{"compound": "Me-amd* + SiH2* formation from SiH2N(C(CH3)(NCH3))(CH3)* on (111)-oriented, Si-terminated CoSi2", "system": "Me-amd: N,N'-dimethylacetamidinate", "method": "harmonic transition-state theory on RPBE//rev-vdW-DF2", "log10 of the rate constant of the forward reaction in s⁻¹ at 200 °C": 3.4, "log10 of the rate constant of the forward reaction in s⁻¹ at 300 °C": 5.0, "log10 of the rate constant of the forward reaction in s⁻¹ at 400 °C": 6.1, "log10 of the reverse reaction rate per site in s⁻¹ at unit coverages and 300 °C": 6.2}
{"compound": "gas-phase reaction SiH2Me2 + HF → SiHMe2F + H2", "method": "PBE0-D3(BJ)", "enthalpy of reaction at 298 K [kJ mol⁻¹]": -123.6, "reaction entropy at 298 K and 1 bar [J/(mol K)]": -16}
{"compound": "Si0.5Ge0.5(100)-(2×1), with one H on each dimer atom", "system": "recoil ejection of GeH from the surface, kick 25° from the outward normal at a random open azimuth to the group GeH as a whole, which has 2 Ge-Ge and 1 Ge-Si bonds to the surface and whose Ge lies 1.45 Å below the highest atom, 1.22 nm² cell at 0 K, one trajectory after a recoil of 8.49 eV", "method": "r2SCAN molecular dynamics", "perpendicular kinetic energy E_⊥ of GeH at 156.62 fs [eV]": 0.65, "perpendicular kinetic energy E_⊥ of GeH at 196.4 fs [eV]": 0.54}
{"compound": "amorphous InGaZnO4 of low density (4.75 g/cm³)", "system": "O atom (bonded to 2 Ga and 1 Zn; 3.11 Å from the defect) at interstitial H (charge +1; as a hydroxyl; nearest metals Ga at 2.4 Å, In at 2.6 Å, Zn at 2.8 Å, Ga at 3.2 Å and Zn at 3.3 Å)", "method": "r2SCAN", "remark": "not checked against measurements; a learned potential made the glass; without the cell's charged background, about 0.2 eV higher per unit of positive charge; with the core hole its sign may differ", "initial-state contribution to the O 1s binding energy shift from the average over O atoms in the defect-free film [eV]": 0.23, "O 1s binding energy shift without final-state effects, relative to the same atom in the absence of the defect [eV]": 0.08}
{"compound": "β-silicon nitride", "system": "complex of Si on the N site and a H interstitial, charge -1, spin 1/2, on the N site with 3 Si at a mean 1.74 Å, about C1 symmetry, nucleus: Si with 3 N at 1.77 to 1.78 Å and 1 Si at 2.22 Å, 2.22 Å from the atom with the most spin", "method": "HSE06", "remark": "this charge is never the stable one; the isotropic part lacks core polarization", "isotropic hyperfine interaction with the ²⁹Si nucleus [MHz]": -388, "anisotropic HF interaction constant b for ²⁹Si (defined by A∥ = a + 2b) [MHz]": -19.4}
{"compound": "Al (aluminum)", "space_group": "Fm-3m", "system": "decohesion at a (111) layer of niobium atoms substituting for aluminum, 3.63 Nb per nm² or 1 per 4 primitive cells of the plane, neutral cell, cut between atomic planes 2.30 Å apart, with Nb on the relaxed surface after cleaving", "method": "r2SCAN", "work function φ (of the face with Nb) [eV]": 4.16}
{"compound": "monoclinic hafnium oxide", "system": "Ag interstitial", "method": "r2SCAN", "remark": "this charge state isn't settled", "QTAIM charge of the Ag atom with the defect in the -2 charge state [e]": -0.52, "QTAIM charge of the Ag atom with the defect in the -3 charge state [e]": -0.74}
{"compound": "P42/nmc-phase ZrO2 with 6.25% Al cation substitution, charge-compensated by vacancies on 1.56% of O sites, plus uncompensated vacancies on another 3.12% of O sites", "system": "stress-free, one quasi-random Zr30Al2O61 cell", "method": "r2SCAN+rVV10", "remark": "this method missed its lab check", "mean strain-clamped static permittivity, electronic plus ionic": 39.3, "lowest principal static dielectric constant at constant strain": 20.4, "median principal value of the static relative permittivity tensor, constant strain": 45.1, "ε_max^S (static, largest principal value)": 52.4}